Computed values

* Li6TeS2 (I4/mmm): DFT (r2SCAN) NN Li–S separation 2.52 Å, NN Li–Te separation 2.71 Å